Calculated properties

r2SCAN+rVV10 gives cubic AgTe3(1 0 0) (Im-3m) a WF of 4.61 eV.
strained cells' levels (r2SCAN, without spin-orbit coupling) predicts that tetragonal Ag2ZnSiTe4 (I-4) (temperature: 900, bands: hse06, carriers: holes, doping: 19) has a hole deformation potential of 2.6 eV.
DFT-r2SCAN gives orthorhombic Co2NiB(1 2 1) (Pnma) a surface energy per unit area of 2.61 J/m^2.
DFT-r2SCAN gives KNaTaWO6 (P4/mmm) a bulk elastic modulus of 219 GPa.
DFT-r2SCAN gives rhombohedral NaY2Hf4C2N5 (R-3m) a modulus of elasticity in shear of 112 GPa and an E of 274 GPa.
DD-RSH-CAM with spin-orbit coupling gives monoclinic BiAsO3 (P2_1) a calculated bandgap of 4.17 eV.
DFT-PBEsol predicts that MgHfO2 (P63/mmc) has a calculated bandgap of 0.30 eV.
strained cells' stresses (r2SCAN) predicts that tetragonal bismuth copper oxyselenide (BiCuOSe) (P4/nmm) has a longitudinal modulus used as AMSET input of 131 GPa.